First-principles data

Compound & Space group & System & Method & Calculated minimum direct band gap [eV] \\
\hline
(001) In$_{2}$ZrCl$_{6}$ surface & C2/m & 17.2 Å thick film & HSE06 hybrid DFT & 3.677 \\